amorphous HfO2 with 2 F substituted for each O at 0.8 per nm², from the bare surface, recoil ejection of Hf from the surface, kick along the outward normal to the Hf atom, which has 5 Hf-O and 1 Hf-F bonds to the surface and lies 1.08 Å below the highest atom, 1.19 nm² cell at 0 K, one trajectory after a recoil of 19.77 eV, the departing fragment being the kicked atoms with any ligands that hung on them, less any that have broken away
functional: r2SCAN molecular dynamics
remark: a learned potential made the glass
largest surface-ward force on the departing fragment: 9.99 eV/Å
rise of the leaving fragment at the point of greatest force pulling it back: 2.89 Å

Cl/Al(100) at a coverage of 6.3 atoms/nm², recoil ejection of AlCl2 from the surface, AlCl2 given 2.807 eV along the outward surface normal as one unit, bound by 2 Al-Cl bonds, Al 1.81 Å beneath the top atom, 1.27 nm² cell, T = 0 K, one MD run, leaving fragment counted as the kicked atoms and any ligands that stayed on them, without those that detached
functional: r2SCAN molecular dynamics
largest surface-ward force on the departing fragment: 2.42 eV/Å
rise of the leaving fragment at the point of greatest force pulling it back: 0.88 Å